C-doped hBN (dopants on B sites (-2,0), (0,0), (0,1) and N sites (-1,-1), (0,-1), (0,0))
functional: r2SCAN Berry phase and orbital centroids
Stark-effect dipole moment change: 20.8 D